Calculated properties

RPBE against the same structure run on Na3POS3 in R3m, compare: structure finished: E − E_ref (RPBE, ref: lower-energy structure in the trial report) = 36 meV atom⁻¹
RPBE against the same structure run on CrVO4-type AlPO4, compare: structure finished: E − E_ref (RPBE, ref: lower-energy structure in the trial report) = 144 meV atom⁻¹